Task: estimate the PBE+SOC result for PbGe in F-43m (on the lattice of SnGe).
Answer: near-Fermi-level density of states (DOS, window half-width ≈ 0.2 eV) 0.129 states/eV per atom

Task: estimate the DFT-PBE result for ordered Ta₀.₅Nb₀.₅MoAs₂ in Pm, monoclinic ((001)-plane biaxial strain: -3.6%).
Answer: near-Fermi-level density of states (DOS, window half-width ≈ 0.2 eV) 0.561 states/eV per atom, total energy per atom referenced to zero strain 29.22 meV per atom and mean biaxial stress (tension positive) -7.861 GPa

Task: estimate the SCAN result for AuTe₂I in Pmma, orthorhombic ((010) biaxial strain, ε∥ = +3%, ε⊥ = 0) (remark: doubtful).
Answer: near-Fermi-level density of states (DOS, window half-width ≈ 0.2 eV) 0.130 states/eV per atom

Q: What does DFT-r2SCAN give for layered NiLiO₂?
A: The near-Fermi-level density of states (DOS, window half-width ≈ 0.2 eV) is 0.518 states/eV per atom, the average Fermi velocity is 1.804 10⁵ m/s, the spin polarisation near the Fermi level is 100 % and the maximum local spin moment is 0.937 μ_B.

Task: estimate the DFT-r2SCAN result for Co2Ni2Cu in R3m (+1.5% biaxial strain in the (0001) plane).
Answer: near-Fermi-level density of states (DOS, window half-width ≈ 0.2 eV) 0.956 states/eV per atom, spin polarisation near the Fermi level -71.40 % and maximum local spin moment 1.889 μ_B

Task: estimate the MS2 result for NiSc in Pm-3m (+3% biaxial strain in the (001) plane) (remark: doubtful: the k-mesh, or the interpolation on it, may be too coarse).
Answer: near-Fermi-level density of states (DOS, window half-width ≈ 0.2 eV) 0.699 states/eV per atom

Q: What does DFT-PBE give for Ga₆WZr in C2/m, monoclinic ((010)-plane biaxial strain: -1%)?
A: The near-Fermi-level density of states (DOS, window half-width ≈ 0.2 eV) is 0.378 states/eV per atom, the total energy per atom referenced to zero strain is 2.309 meV per atom and the mean biaxial stress (tension positive) is -2.145 GPa.

Task: estimate the r²SCAN+rVV10 result for B2 ZnAu.
Answer: near-Fermi-level density of states (DOS, window half-width ≈ 0.2 eV) 0.227 states/eV per atom and average Fermi velocity 15.26 10⁵ m/s

Task: estimate the DFT-PBEsol result for RuHfN₂ in P3m1, trigonal (constrained to the HfNbN₂ lattice) (remark: doubtful: the cells may differ in a second way, such as a distortion that only some of them made, so their differences needn't come from the stated change).
Answer: near-Fermi-level density of states (DOS, window half-width ≈ 0.2 eV) 0.223 states/eV per atom

Q: What does DFT (LDA) give for In2AlN2Sb in P3m1 (remark: doubtful)?
A: The near-Fermi-level density of states (DOS, window half-width ≈ 0.2 eV) is 0.194 states/eV per atom.

Task: estimate the AM05 result for Cu₂Ag₂PF in P4mm, tetragonal (pressurized to 10 GPa).
Answer: near-Fermi-level density of states (DOS, window half-width ≈ 0.2 eV) 0.224 states/eV per atom

Task: estimate the SCAN result for WN in P63mc.
Answer: near-Fermi-level density of states (DOS, window half-width ≈ 0.2 eV) 0.643 states/eV per atom and average Fermi velocity 4.263 10⁵ m/s